{"formula": "Ir4Al", "case": "thin film exposing the (100) face, approximately 9 Å thick, {310} in cubic notation, with platinum replacing the outermost iridium", "xc": "vdW-DF", "work function [eV]": 4.78}
{"formula": "CoIn6Bi2", "sg": "No. 189", "case": "(10-10) facet, 20.7 Å thick film", "xc": "vdW-DF3-opt1", "work function [eV]": 4.40}
{"formula": "CaC12", "sg": "No. 191", "case": "2D sheet, 2-layer", "xc": "vdW-DF-C09", "work function [eV]": 3.78}
{"formula": "CrB-type YGe", "sg": "Cmcm", "case": "(110) surface, 11.8 Å film", "xc": "HSE06 hybrid DFT", "work function [eV]": 2.31}
{"formula": "Hf6CuZn5", "sg": "No. 71", "case": "(001) facet, 20.7 Å thick film", "xc": "HSE03", "work function [eV]": 4.38}
{"formula": "Zr2TiN2", "sg": "C2/m", "case": "(010) surface, 6.9 Å film", "xc": "GGA-PBEsol", "work function [eV]": 3.40}
{"formula": "MgAl2B6", "sg": "No. 191", "case": "(10-10) facet, 9.1 Å thick film", "xc": "HSE06 hybrid DFT", "remark": "doubtful", "work function [eV]": 5.19}
{"formula": "MnPdGa2", "sg": "No. 123", "case": "(110) facet, 3.9 Å thick film", "xc": "HSE12s", "remark": "doubtful", "work function [eV]": 4.46}
{"formula": "TiPtAu", "case": "thin film exposing the (001) face, slab thickness of about 8 Å, indexed in the ordered cell, Au atoms nearest the surface replaced with Zn", "xc": "DFT-LDA", "work function [eV]": 4.80}
{"formula": "VMo6", "sg": "R-3m", "case": "(10-11) surface, 3.7 Å film", "xc": "GGA-PBEsol", "work function [eV]": 4.14}
{"formula": "ordered In0.5Ga0.5As", "sg": "No. 166", "case": "(11-20) facet, 3.9 Å thick film", "xc": "r2SCAN meta-GGA", "work function [eV]": 4.80}
{"formula": "Ba5Mg4In4", "sg": "No. 12", "case": "(101) facet, 4.7 Å thick film", "xc": "r2SCAN meta-GGA", "work function [eV]": 2.20}